DFT results

formula & theory & remark & adatom adsorption energy at the lower step edge, referenced to the isolated atom (negative if bound) [eV] \\
\hline
Hf adatom at a close-packed Nb(110) step & RPBE & the same calculation in r2SCAN+rVV10 missed its lab check on metal adatoms; the slab's magnetism may be an artefact & -5.881 \\